Simulation summary

Within PET-OMat-S (machine-learned potential), Ge6SiSn5 [No. 156] (+2% (11-20) biaxial strain) is found to have an elastic strain energy of 6.737 meV atom⁻¹ and a mean biaxial stress (tension positive) of 1.851 GPa.
Within PBEsol, a sheet of GaSbSTe2 is found to have a ⟨dNN⟩ of 2.739 Å, a height difference Δz between the highest and lowest atoms of 6.617 Å, an a of 4.008 Å and an average distance from the Ga site to its 6 nearest neighbors of 2.829 Å.
Within LDA, As6AuGa3In2 [No. 156] is found to have a mean density of states in a window of roughly ±0.4 eV centred on EF of 0.257 states/eV per atom.
CoFeNiPt [No. 6] (under uniaxial strain of -0.75% in the [100] direction) was studied in EAM (force field), where its volume equals 11.8 Å³/atom.
AlGaIn2Se6 [No. 187] was studied in MACE-MPA-0 (machine-learned potential) (remark: without LO-TO splitting), where its highest Γ-point phonon frequency equals 311 cm⁻¹.
BaCaHf2O6 [P4/mmm] was studied in PBE (remark: doubtful: it includes the strain energy of another functional's geometry), where its formation energy from the elements equals -3.36 eV atom⁻¹.
Within PBEsol, CuAu-ordered Al0.5Ga0.5N [No. 115] is found to have a volume of 10.9 Å³/atom.
Within PET-OMAD-S (machine-learned potential), ordered Sn0.75Si0.25 [No. 115] is found to have a volume of 30.6 Å³/atom.